First-principles data

At the WC level, Hf3TiS8 (P2/m, monoclinic) (remark: doubtful) shows an electron effective mass m* of 0.62 m_e. According to PBEsol, ScCu2InO4 (C2/m, monoclinic) (+2% [001] uniaxial strain) has an electron effective mass m* of 0.51 m_e. At the mBJ level, Si2CO6 (C222, orthorhombic) shows an electron effective mass m* of 0.60 m_e. According to PBE, KPb2Br5 (I4/mcm, tetragonal) (remark: doubtful) has an electron effective mass m* of 0.51 m_e. At the PBE level, Ga7Te10 (R32, rhombohedral) ((0001)-plane biaxial strain: +2%, cell clamped out of plane) shows an electron effective mass m* of 0.96 m_e. According to PBE, Ga2Al3N5 (I-4m2, tetragonal) (6 GPa) has an electron effective mass m* of 0.26 m_e. At the PBEsol level, RbInS2 (I-42d, tetragonal) (4.5 GPa) shows an electron effective mass m* of 0.29 m_e. At the r2SCAN+rVV10 level, weberite-type Y3TaO7 (C2221, orthorhombic) shows an electron effective mass m* of 1.18 m_e. Experiment gives CuI (F-43m) an electron mass of 0.3 m_e (from emission band temperature shift, exciton-electron collision emission). At the rSCAN level, gamma-copper monoiodide shows an electron effective mass m* of 0.18 m_e. In the lab, unstrained InP (zincblende, F-43m) shows an electron mass of 0.078 m_e. At the WC level, cubic indium monophosphide (F-43m, cubic) (-1% [111] uniaxial strain) shows an electron effective mass m* of 0.04 m_e. According to LDA, ZnTiMoO6 (Cm, monoclinic) (remark: doubtful) has an electron effective mass m* of 1.87 m_e. At the PBEsol level, HfZrSiO6 (P3m1) shows an electron effective mass m* of 1.44 m_e. According to r2SCAN, SnSi3O8 (P2/m) (-0.75% uniaxial strain along [001]) has an electron effective mass m* of 0.44 m_e. According to PBEsol, Ga3AlAs4 (Pmm2, orthorhombic) (biaxial ε_∥ = -2%, (100) plane) (remark: doubtful) has an electron effective mass m* of 0.14 m_e. According to LAK, AlB7N8 (Imm2) (remark: doubtful) has an electron effective mass m* of 0.78 m_e. According to PBEsol, Ca2ZnMoO6 (I4/m, tetragonal) (in the unit cell of Sr2ZnMoO6) has an electron effective mass m* of 1.97 m_e. At the LDA level, InGa3Se4 (P3m1) shows an electron effective mass m* of 0.08 m_e. At the rev-vdW-DF2 level, Ga2PI (R3m) shows an electron effective mass m* of 0.31 m_e. At the PBE level, Al4PAs2Sb (Aem2, orthorhombic) (remark: doubtful) shows an electron effective mass m* of 0.28 m_e. At the PBE+D3(BJ) level, W4SSe7 (P3m1, trigonal) shows an electron effective mass m* of 0.50 m_e. At the PBEsol level, defect chalcopyrite zinc gallium sulfide (biaxial ε_∥ = -2%, (001) plane) shows an electron effective mass m* of 0.21 m_e. According to RPBE, ZrSnHf2Si4O16 (Immm, orthorhombic) has an electron effective mass m* of 0.65 m_e. According to PBE+D3(BJ), Cd7SSe6 (Imm2, orthorhombic) has an electron effective mass m* of 0.07 m_e. According to PBEsol, SrCa3Zn2N4 (Amm2) has an electron effective mass m* of 1.27 m_e. At the PBE level, NaLaSn2O6 (I-42m, tetragonal) shows an electron effective mass m* of 0.30 m_e. According to PBEsol, SiGeO4 (P21, monoclinic) has an electron effective mass m* of 0.55 m_e. At the PW91 level, an isolated sheet of stannous selenide (strained -1% along both in-plane axes) shows an electron effective mass m* of 0.12 m_e. According to mBJ, GeSi2O6 (C222, orthorhombic) has an electron effective mass m* of 0.63 m_e. At the PBE level, Sr2BiTaO6 (Pmm2, orthorhombic) shows an electron effective mass m* of 2.38 m_e. According to PBE, InBN2 (R3m, rhombohedral) has an electron effective mass m* of 0.12 m_e. At the PBEsol level, GeSi5N8 (Pm, monoclinic) shows an electron effective mass m* of 0.47 m_e. In the lab, SiC (phase not stated) at ambient pressure shows an electron mass of 0.6 m_e. At the GFN1-xTB (tight binding) level, 10H-SiC (P3m1) (at 15 GPa) shows an electron effective mass m* of 0.59 m_e.